Crystal & Symmetry & Case & Theory & Remark & Result \\
\hline
Mo$_2$VHf$_2$ & R$\bar{3}$m & uniaxially strained by +3.6% along [11$\bar{2}$0], zero transverse strain & PBEsol & - & minimum optical phonon frequency ω$_{min}$ at the Γ point (imaginary modes negative) 119.5 cm^-1 \\
Ga$_4$Pt$_2$ZrHf & Amm2 & pressure: 16 GPa & HSE06 & - & cell volume per atom 15.4 Å3/atom \\
BiZnBaH & P3m1 & - & PBEsol & without LO-TO splitting & highest phonon wavenumber at q = 0 (without LO–TO splitting) 1212 cm^-1 \\
Al$_4$InN$_5$ & R$\bar{3}$m & pressure: 12 GPa & r2SCAN & without LO-TO splitting & highest phonon wavenumber at q = 0 (without LO–TO splitting) 858 cm^-1 \\
MgCaRb$_2$Sb$_2$ & P$\bar{4}$m2 & - & PET-OMAD-S (machine-learned potential) & - & C$_{44}$ 8.86 GPa; Poisson's ratio ν$_H$ in the Hill approximation 0.259; speed of sound (longitudinal, polycrystalline) 3.111 km s⁻¹; transverse sound velocity v$_t$ of the polycrystalline aggregate 1.774 km s⁻¹; Θ$_D$ (elastic) 177.5 K \\
RbTaOI4 & C2 & - & HSE06+D3(BJ) & - & B$_0$ 19 GPa \\
Ca2Al2O5 & Ima2 & - & r2SCAN+D4 & - & total (electronic + ionic) dielectric constant 11.3 \\
Pd$_3$Sc$_2$Mg & P4/mmm & - & PBEsol & - & minimum optical phonon frequency ω$_{min}$ at the Γ point (imaginary modes negative) 84.55 cm^-1 \\